Computed values

Calculations on monoclinic K2HfCl6 (space group #14) with DFT-r2SCAN yield a volume per atom of 29.3 Å³/atom.